We ran HSE06 hybrid DFT on a Ce-on-Ge substitution in alpha-germanium monoselenide (remark: this charge state isn't settled) and found that its closest cerium–selenium distance, charge state +1 is 2.94 angstrom and its off-center displacement of Ce (charge state +1) is 0.64 angstrom.